With r2SCAN, we obtain for Fe4CoGa [P4/mmm] a Fe-3d N(E<sub>F</sub>) per eV per Fe atom of 0.55, a Co-3d N(E<sub>F</sub>) per eV per Co atom of 0.37, a Ga-4s N(E<sub>F</sub>) per eV per Ga atom of 0.039 and a Ga-4p N(E<sub>F</sub>) per eV per Ga atom of 0.19. Calculations on monoclinic BaSr<sub>2</sub>(BO<sub>3</sub>)<sub>2</sub> [C2/m] with r2SCAN yield a m<sub>e</sub>* along b of 0.53 mₑ, an electron effective mass at 2° from the normal to the ab plane of 0.57 mₑ and an effective mass of electrons at an angle of 2° to the crystallographic a axis of 1.3 mₑ.